When W2SeO9 [Cmmm] is calculated with GGA-PBE, the volume is 14.4 Å³/atom. When TaBaO3 [Pm-3m] is calculated with GGA-PBEsol, the volume is 13.5 Å³/atom. We ran MACE-MPA-0 (machine-learned potential) on ZrGe3O8 [C222] and found that its volume is 11.9 Å³/atom. We ran rigid-ion Morse (force field) on Al2TiO5 [Cmc21] (+3% uniaxial strain along [010]) and found that its volume is 10.3 Å³/atom. When MoW3S8 [P-6m2] (+1% uniaxial strain along [1-100]) is calculated with CHGNet 0.3.0+D3(BJ) (machine-learned potential), the volume is 17.8 Å³/atom. When HfCrN2 [P-6m2] is calculated with r²SCAN (remark: doubtful), the volume is 10.5 Å³/atom. When NiIrPt2Si4 [Pm] (-1.5% uniaxial strain along [001]) is calculated with PET-MAD-S 1.6 (machine-learned potential), the volume is 14.1 Å³/atom. When GeSi8C3 [Cm] (+1% uniaxial strain along [001]) is calculated with rev-vdW-DF2, the volume is 16.3 Å³/atom.